[RPBE//rev-vdW-DF2] the reaction CH3C(O)CCHC(CCH)CH(CH)CH2* → CH3C(O)CCHC(CCH)CH(C)CH2* + H* on Ru(10-15): barrier height from the adsorbed reactant to the transition state = 0.23 eV
[optB88-vdW//rev-vdW-DF2] elementary step *MoO(N(CH3)2) → *MoO + *N(CH3)2 on the (111) surface of molybdenum (remark: the same calculation in rev-vdW-DF2 missed its lab check): barrier height from the adsorbed reactant to the transition state = 0.62 eV